Calculated properties

| Compound | Space group | Case | Functional | Remark | Result |
|---|---|---|---|---|---|
| Y2Ge2O7 | P41212 | - | HSE06 | - | calculated smallest direct band-gap energy Eg,dir 5.77 eV; calculated E_gap with SO coupling 5.77 eV |
| Pr2CoSn4 | Amm2 | - | r²SCAN+rVV10 | - | ΔEf -0.62 eV/atom |
| Ba2YBiO6 | R-3 | - | G0W0@r²SCAN (with r²SCAN's spin-orbit coupling added) | - | smallest direct bandgap in single-shot GW (G₀W₀) with spin–orbit effects 4.34 eV; calculated difference between the direct and fundamental band gaps (G0W0+SOC) 0.00 eV |
| AgZn2O(BO3) | P21/c | - | HSE06 | - | calculated electronic band gap 2.96 eV |
| ScZr5N6 | C2/m | - | r2SCAN | - | elongation of the equilibrium morphology 1; Wulff shape flatness 1; weighted surface energy of the Wulff shape 1.59 J m-2; formation energy of a 5 nm nanoparticle -1.821 eV/atom; particle sphericity from the Wulff construction 0.81 |
| ordered Mg0.25Zn0.75Se | I-42m | V_Se[0] center | r²SCAN+rVV10 | - | M_tot(with vacancy) − M_tot(pristine) 0.00 μ_B |
| Ni31Si12 | P321 | interstitial Ne | r2SCAN | with one Ni atom pushed out of its site | volume occupied by a single inserted Ne atom 16.8 Å³ |
| Ac7Pt5Tl | Cmcm | - | r2SCAN | - | ΔEf -1.09 eV/atom |
| Pd9GaSn2 | I4mm | C_i center | r2SCAN | - | binding energy of a single interstitial C atom -2.15 eV; volume occupied by a single inserted C atom 11.5 Å³; change in total magnetic moment of the cell on adding one C atom 0.00 μ_B |
| Ba2Au7Ga12 | P-3 | (0001) surface | RPBE | relaxed again to a volume 8% larger than its try's | ΔE_H (RPBE) 0.277 eV |
| SrAg2SnSe4 | I222 | - | the study of doping limits (r²SCAN+rVV10, against HSE06's band edges) | - | n-type Fermi-level limit below EC 0.76 eV; p-type dopability limit above the valence band edge -0.94 eV |
| ScMo | P4/nmm | - | r2SCAN | - | incompressibility 100 GPa |
| Mg2Rh3Al | Cmmm | (131) surface | r2SCAN | - | work function 4.41 eV |
| Cs4Na3CaAu8 | Pm | - | r2SCAN | - | incompressibility 23 GPa |
| Heusler ScPd2Al | Fm-3m | - | r2SCAN | - | ΔEf -0.97 eV/atom |
| Pd5Si | C2/m | (110) surface | r2SCAN | - | surface energy σ 1.48 J m-2 |
| NiCdIn4 | I4/mcm | (100) surface, no spin | r2SCAN | - | surface energy σ 0.63 J m-2 |
| Cu3Co9O16 | C222 | - | r2SCAN | - | mean atomic volume 9.2 Å3/atom |
| CsTi2OTe2 | P4/mmm | - | r²SCAN+rVV10 | - | mean atomic volume 25.1 Å3/atom |
| NaSrMnH6 | F-43m | (110) surface | r2SCAN | - | surface energy σ 0.51 J m-2 |
| Ta7Mo5 | Cmmm | - | r2SCAN | - | elongation of the equilibrium morphology 1.01; Wulff shape flatness 1.01; percentage of total facet area from the dominant form in the equilibrium morphology 25 %; weighted surface energy of the Wulff shape 2.91 J m-2; formation energy of a 5 nm nanoparticle 0.267 eV/atom; particle sphericity from the Wulff construction 0.95 |
| Ba8Ti3Nb4O24 | P-3m1 | - | r2SCAN | - | calculated electronic band gap 2.42 eV |
| PdSeO4 | C2/c | - | r²SCAN+rVV10 | - | incompressibility 29 GPa |
| Sc3Al5O12 | Ia-3d | - | the study of doping limits (r²SCAN, against HSE06's band edges) | - | n-type Fermi-level limit below EC -0.12 eV; p-type dopability limit above the valence band edge 1.24 eV |